crystal & space group & theory & Hill-averaged shear modulus G$_{H}$ [GPa] & Hill-averaged Young's modulus [GPa] & elastic stiffness constant C$_{11}$ [GPa] & elastic stiffness constant C$_{12}$ [GPa] & elastic stiffness constant C$_{13}$ [GPa] & elastic stiffness constant C$_{33}$ [GPa] \\
\hline
NaBaSeF & P4/nmm & PET-MAD-S 1.6 (machine-learned potential) & 21.64 & 54.66 & 79.23 & 12.96 & 26.55 & 56.06 \\